First-principles data

- monoclinic LiLu2NbO6 (space group P21/c), lattice parameters set to LiLa2NbO6 values: r²SCAN (remark: doubtful) electron effective mass 1.75 m_0
- HfTi2W2N5 (space group R3m): SevenNet-l3i5 (machine-learned potential) (remark: doubtful: it relaxed to a cell whose proportions differ from the given one's by over 8%) bulk elastic modulus 268 GPa